Computed values

[PET-MAD-S 1.6 (machine-learned potential)] ZrTi2N3 in Immm, -2% uniaxial strain parallel to [010]: energy difference ΔE with respect to the unstrained lattice = 7.071 meV/atom, uniaxial tensile stress (negative in compression) = -10.90 GPa